At the HSE06 level, Zn on Ga's site next to a vacancy of Ga in InGaZnO4 (P2/m) (with its cations ordered, net spin 2 μB at charge 0 and 1 μB at charge -1) (remark: the carrier changes its orbital on the way; one vibration describes it poorly; from an extrapolated curve; such barriers missed their lab check, and real ones can be far lower) shows a classical barrier to hole trapping by the defect in charge state -1, from configuration-coordinate curves of 0.01 eV. According to rev-vdW-DF2, 2L MoSSe (SMoSe–SeMoS, AbA BcB stacking) (under a vertical pressure of 2 GPa, sites lettered from the bottom, anions in capitals) (remark: not checked against measurements) has a VBM energy with the top-side vacuum level set to zero of -5.995 eV and a conduction band edge with respect to the vacuum level above the slab of -4.823 eV. At the LAK with a full core hole on r2SCAN geometries level, an O atom (neighbours Zn at 1.95 Å (which has 3 O), Zn at 1.99 Å (4 O), Ga at 2.06 Å (5 O), Zn at 2.11 Å (5 O); 2.63 Å from the defect) at an O vacancy (charge +2; the missing O was bonded to 4 Zn; nearest metals Zn at 2.2 Å, Zn at 2.6 Å, Zn at 2.8 Å, Ga at 3.1 Å and Zn at 3.3 Å) in amorphous Ga-Zn-O with Ga:Zn = 1:2 (1 eV broadening, energy scale calibrated to ZnO's measured peak) (remark: not checked against measurements; a learned potential made the glass; includes a lasting rearrangement of the glass) shows an absolute height of the 1st of 3 peaks in the oxygen K-edge absorption spectrum of 1.15 Mb, an O K-edge absorption cross section at the 2nd of 3 peaks of 0.67 Mb and a peak absorption cross section σ_peak at the oxygen K edge (3rd peak out of 3) of 0.42 Mb. At the HSE06 on r2SCAN geometries level, an O atom (bonded to 4 Zn; 3.04 Å from the defect) at interstitial H (charge -1; as a hydroxyl; nearest metals Zn at 2.5 Å, Zn at 2.6 Å, Zn at 2.7 Å, Zn at 2.8 Å and Zn at 2.9 Å) in amorphous In-Zn-O with In:Zn = 1:2 (remark: such values missed their lab check; a learned potential made the glass; it may ionize in a larger cell; metals trap two of the electrons, and in HSE06 such forms are almost never as stable as charge +1; includes a lasting rearrangement of the glass) shows a ¹⁷O C_Q of 2.96 MHz.